DFT results

[DFT (r2SCAN)] titanium phosphide (Ti7P4) [C2/m, monoclinic], (100) surface plane, top layer Ti, then Ti and TiP: vertical relaxation of surface titanium (negative towards the centre of the slab) = -0.06 Å
[DFT (r2SCAN)] TiNb4 intermetallic [Fmmm, orthorhombic], (113) surface plane, top layer Nb, then Nb and Ti: vertical relaxation of surface niobium (negative towards the centre of the slab) = -0.27 Å
[DFT (r2SCAN)] gallium vanadium oxide (GaVO4) [I-4, tetragonal], (100) surface plane, top layer O, then O and GaV: vertical relaxation of surface oxygen (negative towards the centre of the slab) = -0.20 Å
[DFT (r2SCAN)] D019 Al3La, (0001) surface plane, top layer Al3La, then Al3La: vertical relaxation of surface lanthanum (negative towards the centre of the slab) = -0.07 Å, vertical relaxation of surface aluminum (negative towards the centre of the slab) = -0.10 Å
[DFT (r2SCAN)] marcasite-type NiSb2, (010) surface plane, top layer Sb, then Ni: vertical relaxation of surface antimony (negative towards the centre of the slab) = -0.01 Å
[DFT (r2SCAN)] Fe4Ga intermetallic [I4/m, tetragonal], (110) surface plane, top layer a half-occupied layer of Ga, then Fe: vertical relaxation of surface gallium (negative towards the centre of the slab) = 0.04 Å
[DFT (r2SCAN)] Au2BaGeS4 [C222_1, orthorhombic], (001) surface plane, top layer a half-occupied layer of Ba, then S: vertical relaxation of surface barium (negative towards the centre of the slab) = -0.67 Å
[r2SCAN+rVV10] indium fluoride (InF) [P4/nmm, tetragonal], (101) surface plane, top layer F, then In: vertical relaxation of surface fluorine (negative towards the centre of the slab) = -0.07 Å
[DFT (r2SCAN)] GeRh2Sb [Pmc2_1, orthorhombic], (110) surface plane, top layer GeSb, then Rh: vertical relaxation of surface antimony (negative towards the centre of the slab) = 0.07 Å, vertical relaxation of surface germanium (negative towards the centre of the slab) = -0.45 Å
[DFT (r2SCAN)] ilmenite CdO3Sn, (0001) surface plane, top layer Cd, then 3 O: vertical relaxation of surface cadmium (negative towards the centre of the slab) = -0.49 Å
[DFT (r2SCAN)] Ca2Ge2O10TiZr [P-1, triclinic], (110) surface plane, top layer O, then O, O, O and Ca2ZrTiGe2O2: vertical relaxation of surface oxygen (negative towards the centre of the slab) = -0.19 Å
[DFT (r2SCAN)] fcc Cs, (100) surface plane, top layer a half-occupied layer of Cs, then Cs: vertical relaxation of surface cesium (negative towards the centre of the slab) = -0.12 Å
[DFT (r2SCAN)] yttrium rhodium oxide (Y5Rh2O12) [C2/m, monoclinic], (11-2) surface plane, top layer O, then RhO4: vertical relaxation of surface oxygen (negative towards the centre of the slab) = 0.01 Å
[DFT (r2SCAN)] barium zinc indium oxide (Ba3Zn5In2O11) [F-43m, cubic], (110) surface plane, top layer ZnO2 (out of Zn3InO6), then 2 Ba, O, Zn2InO4 (out of Zn3InO6) and Ba2Zn4In2O8: vertical relaxation of surface zinc (negative towards the centre of the slab) = 0.27 Å, vertical relaxation of surface oxygen (negative towards the centre of the slab) = 0.08 Å
[DFT (r2SCAN)] CdGe2P4Zn [I-4, tetragonal], (100) surface plane, top layer 2 P, then CdZnGe2: vertical relaxation of surface phosphorus (negative towards the centre of the slab) = -0.04 Å
[DFT (r2SCAN)] niobium palladium phosphide (Nb5Pd4P4) [I4/m, tetragonal], (001) surface plane, top layer Nb5Pd4P4, then Nb5Pd4P4: vertical relaxation of surface niobium (negative towards the centre of the slab) = -0.24 Å, vertical relaxation of surface palladium (negative towards the centre of the slab) = 0.03 Å, vertical relaxation of surface phosphorus (negative towards the centre of the slab) = 0.09 Å